Computed values

Compound  Case  Method  Remark  Rice-Wang change in the work of separation per solute atom (negative if embrittling) (solute on the MoSi2 fracture surface) [eV]
interstitial H segregated to the tetragonal MoSi$_2$(110)/TiN(111) interface with Ti termination of the TiN  one solute atom per 0.71 nm², matched at 4:9 surface cells, rotated by 0.1°, TiN strained by 0.9% and 0.6%  RPBE  the same calculation in r2SCAN missed its lab check; an idealized interface, with no sites tried inside the TiN; the conductor would break within itself first  -0.21